Computed values

DFT-PBEsol gives a neutral missing Mg atom (site 2 of 3) in Mg$_{5}$Pd (space group #123) (supercell size: 24 atoms, chemical potential limit: Pd-rich) an energy of formation of 1.38 eV.